formula; space group; system; theory; spin-up minus spin-down electron count in the atom's Voronoi cell [electrons]
monoclinic HfO2; P21/c; In on Hf's site next to Nb on Hf's site, charge -1, spin 1/2, about C1 symmetry, nucleus: Hf with 7 O at 2.04 to 2.24 Å, 4.05 Å from the atom with the most spin; PBEsol on HSE06 geometries; 0.006